Computed values

1. anatase titania (space group I4$_{1}$/amd, no. 141), substitutional Co on the Ti site, charge -2, spin 3/2, about C2 symmetry, nucleus: Ti with 6 O at 1.83 to 2.00 Å, 3.76 Å from the atom with the most spin, mean of 2 alike: r2SCAN on HSE06 geometries (remark: hardly checked against measurements for such a metal; in a test radical the isotropic part was over 25% off the all-electron value) ⁴⁷Ti Fermi contact term a$_{iso}$ -0.53 MHz, A$_{dip}$(⁴⁷Ti) (A∥ = A$_{iso}$ + 2A_dip) -0.17 MHz
2. MgO (space group Fm-3m), N on O's site next to Ti on Mg's site, charge 0, spin 1/2, about C4v symmetry, nucleus: Ti with 1 N at 1.89 Å and 5 O at 2.13 to 2.20 Å, part of the defect and with the most spin: r2SCAN on HSE06 geometries (remark: transition-metal guests' couplings missed their lab check; much of the isotropic part may be the PAW potential's error; the orbital term is left out, and may be large; in a test radical the isotropic part was over 25% off the all-electron value) ⁴⁷Ti Fermi contact term a$_{iso}$ 33.5 MHz
3. tetragonal strontium titanium oxide (space group I4/mcm, no. 140), substitutional Cr on the Ti site, charge 0, spin 1, about C1 symmetry, nucleus: Ti with 6 O at 1.87 to 2.06 Å, 3.86 Å from the atom with the most spin, mean of 2 alike: DD-PBE0 on HSE06 geometries (remark: hardly checked against measurements for such a metal; some of the distortion may be the host's own) ⁴⁷Ti Fermi contact term a$_{iso}$ 0.88 MHz, A$_{dip}$(⁴⁷Ti) (A∥ = A$_{iso}$ + 2A_dip) 0.03 MHz
4. wurtzite AlN (space group P63mc), C on N's site next to Ti on Al's site, charge -1, spin 1/2, about Cs symmetry, nucleus: Ti with 1 C at 1.93 Å and 3 N at 2.02 to 2.10 Å, part of the defect and with the most spin: DD-PBE0 on HSE06 geometries (remark: transition-metal guests' couplings missed their lab check; much of the isotropic part may be the PAW potential's error; the orbital term is left out, and may be large) ⁴⁷Ti Fermi contact term a$_{iso}$ 38.6 MHz